ordered K₁.₅Li₀.₅MgCl₄ (P3̄m1, trigonal); r²SCAN+rVV10; m_e* (∥ ab): 0.47 mₑ; effective electron mass in the c direction: 0.45 mₑ
N₆PuTh₃ (P1̄, triclinic); DFT-r2SCAN; conduction-band effective mass at 4° from [11̄0]: 48 mₑ
O₁₁Ti₆ (P1̄, triclinic); r²SCAN+U; effective electron mass m*_e (∥ [11̄0]): 1.1 mₑ; electron effective mass at 21° from the a axis: 10 mₑ
Bi₂Ca₂O₂Se₃ (C2/m, monoclinic); DFT-r2SCAN; effective mass of conduction electrons along a direction inclined 8° to the reciprocal lattice vector a*: 0.20 mₑ; electron effective mass m_e* along the b direction: 0.43 mₑ; m_e* (8° from [001]): 2.1 mₑ
LiBaMoN3 (Cmcm); DFT-r2SCAN; effective electron mass in the c direction: 0.28 mₑ; m_e*[100]: 0.32 mₑ; electron effective mass m_e* along the b direction: 2.1 mₑ
O₁₃Rb₂Zr₆ (C2/m, monoclinic); DFT-r2SCAN; effective mass of conduction electrons along a direction inclined 7° to the reciprocal lattice vector a*: 1.8 mₑ; electron effective mass m_e* along the b direction: 3.6 mₑ; m_e* (7° from [001]): 6.6 mₑ
BaBiO₆Ta (P3̄1c, trigonal); DFT-r2SCAN; m_e* (∥ ab): 0.45 mₑ; effective electron mass in the c direction: 7.1 mₑ
Cs2AcPu2O7 (P1); DFT-r2SCAN; m_e*[100]: 5.1 mₑ
AsCoTe (Pbca, orthorhombic); DFT-r2SCAN; electron effective mass m_e* along the b direction: 0.70 mₑ; m_e*[100]: 1.4 mₑ; effective electron mass in the c direction: 2.2 mₑ
MoRb₂SSe₂ (C2/m, monoclinic); r²SCAN+rVV10; conduction-band effective mass at 3° from [101̄]: 3.1 mₑ; electron effective mass m_e* along the b direction: 5.2 mₑ; conduction-band effective mass at 19° from [101]: 8.6 mₑ
Cl₆OSZr (P2₁/c, monoclinic); r²SCAN+rVV10; effective mass of conduction electrons along a direction inclined 12° to the reciprocal lattice vector a*: 2.2 mₑ; m_e* (12° from [001]): 4.7 mₑ; electron effective mass m_e* along the b direction: 9.7 mₑ
AuInTe₂ (P1̄, triclinic); r²SCAN+rVV10; conduction-band effective mass at 16° from [111̄]: 0.13 mₑ; electron effective mass at 23° from the a axis: 0.25 mₑ; conduction-band effective mass at 9° from [111]: 0.56 mₑ
C6H13Cl2NO2PtS (P-1); r²SCAN+rVV10; effective mass of conduction electrons along a direction inclined 21° to the reciprocal lattice vector a*: 0.86 mₑ; conduction-band effective mass at 17° from [11̄1̄]: 4.1 mₑ; conduction-band effective mass at 15° from [111̄]: 16 mₑ
copper(II) titanate (CuTiO₃) (P1̄, triclinic); DFT-r2SCAN; conduction-band effective mass at 6° from [111̄]: 2.0 mₑ; m_e* (19° from [001]): 4.0 mₑ; conduction-band effective mass at 22° from [11̄1]: 8.4 mₑ
Br₂HoO₂Tb (P4mm, tetragonal); r²SCAN+rVV10; m_e* (∥ ab): 0.47 mₑ; effective electron mass in the c direction: 1.1 mₑ
MoO₅Y₂ (Pnma, orthorhombic); r²SCAN+U; electron effective mass m_e* along the b direction: 1.2 mₑ; effective electron mass in the c direction: 2.5 mₑ; m_e*[100]: 6.2 mₑ
Pt₄Sb₄Ti₃ (I4̄2m, tetragonal); DFT-r2SCAN; m_e* (∥ ab): 1.2 mₑ; effective electron mass in the c direction: 0.82 mₑ
F₆H₄O₄PSb (C2/c, monoclinic); r²SCAN+rVV10; effective electron mass along a*: 0.87 mₑ; electron effective mass m_e* along the b direction: 0.92 mₑ; effective electron mass in the c direction: 1.0 mₑ
AlSe₂Ta₄Te₆ (Imm2, orthorhombic); r²SCAN+rVV10; m_e*[100]: 0.86 mₑ; electron effective mass m_e* along the b direction: 1.0 mₑ; effective electron mass in the c direction: 1.3 mₑ
AsCdO₅Tl (C2/c, monoclinic); DFT-r2SCAN; m_e* (2° from [001]): 0.25 mₑ; electron effective mass m_e* along the b direction: 0.26 mₑ; effective mass of conduction electrons along a direction inclined 2° to the reciprocal lattice vector a*: 0.30 mₑ
C₂N₇O₆Rb (P1̄, triclinic); DFT-r2SCAN; m_e*[100]: 9.2 mₑ; electron effective mass m_e* along the b direction: 14 mₑ
Ge₂KLuO₆ (C2/c, monoclinic); DFT-r2SCAN; electron effective mass along a direction 4° from the reciprocal axis c*: 0.39 mₑ; electron effective mass at 4° from the a axis: 0.47 mₑ; electron effective mass m_e* along the b direction: 0.52 mₑ
InHfIrO6 (P42nm); DFT-r2SCAN; m_e* (∥ ab): 4.2 mₑ
CaMo₂O₄ (Pmmn, orthorhombic); r²SCAN+U; electron effective mass m_e* along the b direction: 0.81 mₑ; m_e*[100]: 1.1 mₑ; effective electron mass in the c direction: 1.5 mₑ